1. USbAsO6 (space group Cm), 1 + 1 superlattice: r2SCAN+D3(BJ) formation energy per atom -2.20 eV per atom
2. ScSbIn$_2$O$_6$ (space group R3, #146), 1/1 superlattice: DFT-PBEsol formation energy per atom -1.95 eV per atom
3. Ag2SnAs2 (space group P-3m1): DFT (r2SCAN) formation energy per atom 0.09 eV per atom
4. Hf$_3$Zr$_3$Ge$_2$N (space group P-31m, #162), 2/2 superlattice: hybrid DFT (HSE06) formation energy per atom -0.52 eV per atom
5. Zn$_2$VS$_4$ (space group I-4, #82): DFT (r2SCAN) formation energy per atom -0.86 eV per atom
6. BaPt2CuAgAu (space group Pma2), 2 + 2 superlattice: r2SCAN+rVV10 formation energy per atom -0.36 eV per atom
7. NaAgCdSeS (space group P3m1, #156), 2/2 superlattice: AM05 formation energy per atom -0.60 eV per atom
8. V$_2$CoNiSi$_2$ (space group P-3m1, #164), 2/2 superlattice: DFT-PBEsol formation energy per atom -0.58 eV per atom